Calculated properties

* 12R-Ba4CeMn3O12: r2SCAN+U shifted to the HSE06 gap photon energy hν at the 1 per micron onset of direct absorption 3.97 eV, computed absorption onset energy minus bandgap 0.18 eV, photon energy hν at the 10 per micron onset of direct absorption 4.13 eV, 589 nm absorption coefficient due to k-conserving transitions 0.00 per μm, ideal solar cell efficiency η (thickness L = 0.5 μm, direct absorption) 0.0 %
* Sr2LaSbO6 (space group R-3, rhombohedral): r2SCAN shifted to the HSE06 gap photon energy hν at the 1 per micron onset of direct absorption 6.08 eV, computed absorption onset energy minus bandgap 0.52 eV, photon energy hν at the 10 per micron onset of direct absorption 6.38 eV, 589 nm absorption coefficient due to k-conserving transitions 0.00 per μm, ideal solar cell efficiency η (thickness L = 0.5 μm, direct absorption) 0.0 %
* Na2Ni(SeO4)2·2H2O (space group P-1, triclinic): r2SCAN+U shifted to the HSE06 gap photon energy hν at the 1 per micron onset of direct absorption 5.74 eV, computed absorption onset energy minus bandgap 0.42 eV, photon energy hν at the 10 per micron onset of direct absorption 6.32 eV, 589 nm absorption coefficient due to k-conserving transitions 0.00 per μm, ideal solar cell efficiency η (thickness L = 0.5 μm, direct absorption) 0.0 %
* C5H9N5S (space group P21/c, monoclinic): r2SCAN+rVV10 shifted to the HSE06 gap photon energy hν at the 1 per micron onset of direct absorption 4.51 eV, computed absorption onset energy minus bandgap 0.05 eV, photon energy hν at the 10 per micron onset of direct absorption 4.63 eV, 589 nm absorption coefficient due to k-conserving transitions 0.00 per μm, ideal solar cell efficiency η (thickness L = 0.5 μm, direct absorption) 0.0 %
* Lu2Co(SO4)2(TeO3)2 (space group P-1, triclinic): r2SCAN+U shifted to the HSE06 gap photon energy hν at the 1 per micron onset of direct absorption 5.18 eV, computed absorption onset energy minus bandgap 0.59 eV, photon energy hν at the 10 per micron onset of direct absorption 5.87 eV, 589 nm absorption coefficient due to k-conserving transitions 0.00 per μm, ideal solar cell efficiency η (thickness L = 0.5 μm, direct absorption) 0.0 %
* LuCm(PO4)2 (space group I-4m2): r2SCAN shifted to the HSE06 gap photon energy hν at the 1 per micron onset of direct absorption 7.40 eV, computed absorption onset energy minus bandgap 0.37 eV, photon energy hν at the 10 per micron onset of direct absorption 7.56 eV, 589 nm absorption coefficient due to k-conserving transitions 0.00 per μm, ideal solar cell efficiency η (thickness L = 0.5 μm, direct absorption) 0.0 %
* CsPb2IF4 (space group P4/mmm): r2SCAN shifted to the HSE06 gap+SOC photon energy hν at the 1 per micron onset of direct absorption 3.00 eV, computed absorption onset energy minus bandgap 0.21 eV, photon energy hν at the 10 per micron onset of direct absorption 3.94 eV, 589 nm absorption coefficient due to k-conserving transitions 0.00 per μm, ideal solar cell efficiency η (thickness L = 0.5 μm, direct absorption) 4.2 %
* Cm2O2(CO3) (space group Cmcm, orthorhombic): r2SCAN shifted to the HSE06 gap photon energy hν at the 1 per micron onset of direct absorption 5.34 eV, computed absorption onset energy minus bandgap 0.19 eV, photon energy hν at the 10 per micron onset of direct absorption 5.77 eV, 589 nm absorption coefficient due to k-conserving transitions 0.00 per μm, ideal solar cell efficiency η (thickness L = 0.5 μm, direct absorption) 0.0 %
* K2Be2SnF8 (space group R-3m, rhombohedral): r2SCAN shifted to the HSE06 gap photon energy hν at the 1 per micron onset of direct absorption 6.03 eV, computed absorption onset energy minus bandgap 0.09 eV, photon energy hν at the 10 per micron onset of direct absorption 6.05 eV, 589 nm absorption coefficient due to k-conserving transitions 0.00 per μm, ideal solar cell efficiency η (thickness L = 0.5 μm, direct absorption) 0.0 %
* C2H2F3KO4S (space group P21/c, monoclinic): r2SCAN+rVV10 shifted to the HSE06 gap photon energy hν at the 1 per micron onset of direct absorption 8.68 eV, computed absorption onset energy minus bandgap 0.94 eV, photon energy hν at the 10 per micron onset of direct absorption 9.63 eV, 589 nm absorption coefficient due to k-conserving transitions 0.00 per μm, ideal solar cell efficiency η (thickness L = 0.5 μm, direct absorption) 0.0 %
* Ni2ScAsO6 (space group R3): r2SCAN+U shifted to the HSE06 gap photon energy hν at the 1 per micron onset of direct absorption 4.91 eV, computed absorption onset energy minus bandgap 0.27 eV, photon energy hν at the 10 per micron onset of direct absorption 5.18 eV, 589 nm absorption coefficient due to k-conserving transitions 0.00 per μm, ideal solar cell efficiency η (thickness L = 0.5 μm, direct absorption) 0.0 %
* B-Nb2O5: r2SCAN shifted to the HSE06 gap photon energy hν at the 1 per micron onset of direct absorption 4.30 eV, computed absorption onset energy minus bandgap 0.23 eV, photon energy hν at the 10 per micron onset of direct absorption 4.53 eV, 589 nm absorption coefficient due to k-conserving transitions 0.00 per μm, ideal solar cell efficiency η (thickness L = 0.5 μm, direct absorption) 0.0 %